Calculated properties

triclinic ordered PbTe0.1S0.1Se0.8 (P-1, no. 2) by WC (remark: doubtful: it includes the strain energy of another functional's geometry) -> E_mix (ref. Pb5SSe4 and Pb5TeSe4, both C2/m) 3.817 meV per atom